According to rVV10, AsSeBr [P2₁/m, monoclinic] has a harmonic mean of the directional hole effective masses of 1.014 m0, a VRH shear modulus G of 12.26 GPa, a Hill Young's modulus EH of 31.84 GPa and a Voigt-Reuss-Hill Poisson ratio ν_VRH of 0.298. According to r²SCAN, AlYO₃ [Pmc2₁, orthorhombic] (remark: doubtful) has a harmonic mean of the directional hole effective masses of 1.494 m0. According to HLE17, ordered In₀.₅Ga₀.₅BN₂ [I4̄2m, tetragonal] has a harmonic mean of the directional hole effective masses of 0.537 m0. According to r²SCAN, Cu₃TlO₂ [P2, monoclinic] has a harmonic mean of the directional hole effective masses of 1.409 m0. According to r²SCAN, Ga₂CaTe₄ [P4̄2m, tetragonal] (remark: doubtful) has a harmonic mean of the directional hole effective masses of 0.961 m0. According to optB88-vdW, Pt₂HfS₂Se₄ [Cm, monoclinic] has a harmonic mean of the directional hole effective masses of 0.818 m0. At the HSE level, ZnAg₂SiSe₂S₂ [C2, monoclinic] shows a harmonic mean of the directional hole effective masses of 0.841 m0 and an Ag₂ZnSiSe₄–Ag₂ZnSiS₄ mixing energy (I4̄ endmembers as reference) of 5.646 meV per atom. At the GGA-PBEsol level, RbGdIn2I6 [R3] shows a harmonic mean of the directional hole effective masses of 0.643 m0, a VRH shear modulus G of 2.15 GPa, a Hill Young's modulus EH of 6.07 GPa, a single-crystal elastic constant C11 of 15.99 GPa, a single-crystal elastic constant C12 of 13.60 GPa and a single-crystal elastic constant C13 of 9.07 GPa. According to GGA-PBEsol, Sc3InO6 [R-3] (remark: doubtful) has a harmonic mean of the directional hole effective masses of 2.502 m0. According to HSE, ordered Rb₀.₅K₀.₅AgSe [P4mm, tetragonal] (remark: doubtful) has a harmonic mean of the directional hole effective masses of 0.826 m0. According to MVS, Ga₅NP₄ [R3m, rhombohedral] (remark: doubtful: the gap is so narrow that the bands may be inverted) has a harmonic mean of the directional hole effective masses of 0.272 m0. At the GGA-PBEsol level, Li2SnO3 [Cmmm] (remark: doubtful) shows a harmonic mean of the directional hole effective masses of 1.411 m0. At the GGA-PBEsol level, Ca₂C₃ [Pnnm, orthorhombic] shows a harmonic mean of the directional hole effective masses of 1.382 m0, a VRH shear modulus G of 12.72 GPa, a Hill Young's modulus EH of 35.85 GPa, a frequency of the highest optical mode at Γ in the computed cell of 1681 cm^-1, a Voigt-Reuss-Hill Poisson ratio ν_VRH of 0.409 and a longitudinal wave speed cL in a polycrystal of 5.960 km s⁻¹. At the HSE level, ordered PbSnTe₀.₅S₀.₅Se [Pm, monoclinic] (remark: doubtful: the gap is so narrow that the bands may be inverted) shows a harmonic mean of the directional hole effective masses of 0.155 m0. According to r²SCAN, PdKRbCl₄ [Pmmm, orthorhombic] (remark: doubtful) has a harmonic mean of the directional hole effective masses of 3.050 m0. According to GGA-PBEsol, ordered SrSe₀.₂S₀.₆Te₀.₂ [Cm, monoclinic] has a harmonic mean of the directional hole effective masses of 0.494 m0, a frequency of the highest optical mode at Γ in the computed cell of 226.8 cm^-1 and a Sr₅Se₄Te–Sr₅S₄Te mixing energy (I4/m endmembers as reference) of 3.163 meV per atom. At the DFT-LDA level, RbCsSiH₆ [F4̄3m, cubic] shows a harmonic mean of the directional hole effective masses of 1.371 m0, a VRH shear modulus G of 10.97 GPa, a Hill Young's modulus EH of 28.47 GPa, a frequency of the highest optical mode at Γ in the computed cell of 1747 cm^-1, a Cs₂SiH₆–Rb₂SiH₆ mixing energy (Fm3̄m endmembers as reference) of 5.246 meV per atom and a Voigt-Reuss-Hill Poisson ratio ν_VRH of 0.297. According to r²SCAN, Pb5SSeTe3 [R3m] has a harmonic mean of the directional hole effective masses of 0.675 m0. At the TASK level, CdBaOPo [P6₃mc, hexagonal] shows a harmonic mean of the directional hole effective masses of 0.327 m0. According to r²SCAN, Na3InP2 [Ibam] has a harmonic mean of the directional hole effective masses of 0.475 m0. According to GGA-PBEsol, Cu₂YLaO₂Te₂ [P4mm, tetragonal] has a harmonic mean of the directional hole effective masses of 0.388 m0, a VRH shear modulus G of 18.67 GPa, a Hill Young's modulus EH of 51.92 GPa, a single-crystal elastic constant C11 of 161.0 GPa and a single-crystal elastic constant C12 of 47.58 GPa. According to r²SCAN+rVV10, ordered LiSnBr₀.₅Cl₂.₅ [P1, triclinic] (remark: doubtful) has a harmonic mean of the directional hole effective masses of 2.132 m0. At the AK13 level, Au₈SF₆ [R3̄, rhombohedral] (remark: doubtful: the gap is so narrow that the bands may be inverted) shows a harmonic mean of the directional hole effective masses of 0.924 m0. At the r²SCAN level, AlLuY₂S₆ [R3, rhombohedral] shows a harmonic mean of the directional hole effective masses of 0.577 m0.